Computed values

Within r2SCAN on HSE06 geometries, a complex of a vacancy on the Zn sublattice and a Cu substitutional on Zn (V_Zn–Cu_Zn) in zinc oxide (ZnO) (charge -1, spin 1, about Cs symmetry, nucleus: Zn with 4 O at 1.96 to 2.01 Å, 3.28 Å from the atom with the most spin, mean of 2 alike) (remark: the isotropic part lacks core polarization) is found to have an a_iso(⁶⁷Zn) of -2.85 MHz and a b(⁶⁷Zn) (hyperfine convention A∥ = a + 2b) of -0.35 MHz.

Within transition-state theory on rev-vdW-DF2//r2SCAN+rVV10 (no better than guessing on published processes), the initial uptake of bis(cyclopentadienyl)ruthenium after the inhibitor aniline (100 Pa; a layer with a one-molecule gap in each cell wherever it stays) on TiN(100) (bare) vs. a-Si₃N₄ (NH₂: 4.3 nm⁻², NH: 4.3 nm⁻²) (precursor pressure of 10 Pa) (remark: this method missed its lab check on sticking probabilities; first steps on ideal surfaces, not a film's selectivity; one patch of a glass that a learned potential made; the slab has a lower form; this approach missed its lab check on selectivity; uptake on TiN(100) is rough) is found to have a decimal log of the ratio of uptake rates on TiN(100) and on Si₃N₄ at 250 °C of 17.1 and a decimal log of the ratio of uptake rates on TiN(100) and on Si₃N₄ at 350 °C of 14.5.

Within rev-vdW-DF2//r2SCAN+rVV10, the reaction WCl5 → WCl4* + Cl* on clean TiN(100) surface (supercell area of 1.16 nm²) (remark: not checked against measurements; its electronic state is in doubt) is found to have an energy of the adsorbed products relative to the separated reactants of -5.25 eV.

Within a collision-limit estimate on r2SCAN-D4//PBE0-D3(BJ) with Lindemann falloff, the gas-phase reaction cyclo[C(C(CH2)(CH3))CHCHC(CH3)CHCH] → cyclo[C(C(CH2)2)CHCHC(CH3)CHCH] + H (remark: not checked against measurements) is found to have a common logarithm of an upper bound to k in s⁻¹ at 300 °C, N₂ bath gas at 100 Pa of -14.8.

rutile-type TiO₂ (coherently strained (101) film, biaxial ε∥ = -1%, P21/c symmetry) was studied in DFT-PBEsol (remark: not checked against measurements), where its lowest zone-center optical phonon frequency of the 24-atom cell without LO-TO splitting equals 32 1/cm and its max. optical phonon freq. at Γ (24-atom cell, no NAC) equals 810 1/cm.

Within transition-state theory on ωB97M-V//r2SCAN+rVV10, the reaction BuCCH → C6H9* + H* (by C-H scission, opening one of the surface's Si-O bonds; BuCCH = 1-hexyne) on methylated a-SiO₂ slab modeling SiOCH, bearing 2.8 Si-CH₃ groups and 1.4 OH groups per nm² (in-plane cell area 1.45 nm², pressure of the gas 10 Pa) (remark: r2SCAN+rVV10 missed its lab check on sticking probabilities; one patch of a glass that a learned potential made; the slab may have a lower form; with estimated vibrations) is found to have a decadic logarithm of the rate coefficient in s⁻¹ for reaction out of the adsorbed state at 250 °C of -12.6.

The reaction [C2H3O2]* + Hf(NMe2)4 → NMe2* + [C2H3O2]Hf(NMe2)3* (Hf(NMe2)4 = tetrakis(dimethylamido)hafnium) at a full inhibitor layer of acetic acid (bound by AcOH + OH* → C2H3O2* + H2O; 4.5 per nm²), less one molecule per cell, on hydroxylated monoclinic ZrO2(-111), with 4.5 bridging OH per nm² (1.33 nm² cell, gas at 10 Pa) was studied in transition-state theory on HSE06-D3(BJ)//r2SCAN+rVV10 (remark: not checked against measurements; an unconfirmed saddle; in the adsorbed product the ligand only bridges to the surface; the product can fall back, so it assumes a further step that takes 1 s; with estimated vibrations), where its log10 of the net rate per site in s⁻¹ at 150 °C, ignoring competing reactions equals -14.7, its log10 of the net rate per site in s⁻¹ at 250 °C, ignoring competing reactions equals -16.0 and its log10 of the net rate per site in s⁻¹ at 350 °C, ignoring competing reactions equals -16.8.

Within HSE06 on r2SCAN+rVV10 geometries, a free-standing HfO₂ slab (parent phase: polar orthorhombic Pca21, orientation: (001), cation layers: 4) (c as the polar axis, unpassivated, surface polarity assigned as cleaved) (remark: not checked against measurements; the film left that phase as it relaxed, and what it became depends on the search; the k-mesh can miss a band edge) is found to have an ionization energy (IE) of the surface toward which the polarization points of 7.94 eV, an ionization energy (IE) at the face with negative polarization charge of 7.94 eV, a depth of the conduction band minimum below the vacuum level of the positive polar face of 2.31 eV, an electron affinity E_vac − EC on the side with negative bound polarization charge of 2.31 eV and a calculated band gap Eg (counting any surface states) of 5.63 eV.

A C atom (in C8H10O2Ru; bonded to 3 C and Ru; one of 2 alike) of the adsorbed product of the step Ru(dmbd)(CO)3 → Ru(dmbd)(CO)2* + CO* (dmbd = 2,3-dimethylbutadiene) on bare Ta(110) surface (adsorbed at a surface density of 0.81 × 10¹⁴ per cm²) was studied in RPBE ΔSCF on r2SCAN+rVV10 geometries (remark: its lab check passed, but had no case like this; the product may have lower forms; a charge-transfer final state, so the main line may lie higher), where its C 1s core-level binding energy (CLBE, Fermi-level reference, aligned to one measured peak) equals 284.76 eV.

the gas-phase reaction TiCp2Cl2 + H2 → TiCpHCl2 + CpH was studied in ωB97M(2)//PBE0-D3(BJ) (remark: not checked against measurements), where its enthalpy change of the reaction at 298 K equals 135.9 kJ/mol.

aqueous-phase Si–N bond cleavage by H2O, aided by ethylenediamine, in the SiN_x model cluster Si(NH₂)₂F-NHSiH₃ (microsolvated by 3 additional waters, etchant at 1 mol L⁻¹, second alternative to the lowest-energy path found, associative mechanism) was studied in r2SCAN-D4/SMD//B3LYP-D4 (remark: this method missed its lab check; ωB97M-V's Si-N barriers are far below those from measured etch rates), where its free energy of activation ΔG_act (25 °C, max. rise from reactants or any prior minimum) equals 57.9 kJ/mol.

B on Mg's site next to B on Mg's site in MgO (Fm-3m) (charge 0, C2 symmetry) was studied in PBEsol at r2SCAN's lattice (remark: the structure may be metastable in r2SCAN), where its shortest B–O bond length at the defect equals 1.499 Å and its 2nd shortest B–O bond length at the defect equals 1.500 Å.

Within LC-ωPBE-D3(BJ)/SMD//B3LYP-D4 with no outer waters, the aqueous conversion of [Cu(HSO4)(H2O)5]⁺ (octahedral, doublet, ligand bound by 1 sulfuryl O, protonated at sulfuryl O) to [Cu(HSO4)(H2O)4]⁺ (square pyramidal, doublet, ligand bound by 1 sulfuryl O, protonated at sulfuryl O) (balanced by liquid water; ligand, in any protonation state: sulfate) (remark: not checked against measurements) is found to have a standard-state Gibbs free energy change (25 °C) of 5.1 kJ/mol.

A N substitutional on C (N_C) in boron carbide (B₄C) (No. 8) (Wyckoff 2a site with 4 B neighbours, mean distance 1.56 Å, chemical potentials set to the elemental phases) was studied in rev-vdW-DF2 with HSE06 band edges (remark: not checked against measurements), where its formation energy ΔEf with the Fermi level at the center of the bandgap equals -0.38 eV and its most stable charge state with the Fermi level at midgap equals 1 e.

The reaction [C2H3O2]* + MoOF4 → F* + [C2H3O2]MoOF3* at a full inhibitor layer of acetic acid (bound by AcOH + OH* → C2H3O2* + H2O; 5.4 per nm²), less one molecule per cell, on amorphous Al₂O₃ with 7.2×10¹⁴ OH/cm² (supercell area of 1.11 nm²) was studied in rev-vdW-DF2//r2SCAN+rVV10 (remark: not checked against measurements; in the adsorbed product the ligand only bridges to the surface; one patch of a glass that a learned potential made; the reference layer relaxed to a lower form; the slab has a lower form), where its energy of the adsorbed products relative to the separated reactants equals -0.56 eV.

The Al–vacancy pair (V_Ir–Al_Ir) in iridium (Ir) (at the energy minimum of the migration path) was studied in DFT-PBEsol (remark: this method missed its lab check), where its relaxation volume equals -5.4 Å³.